DFT results

1. Cd3Zn2STe4 in P1, no. 1: Stillinger-Weber (force field) V/N 29.7 Å³ per atom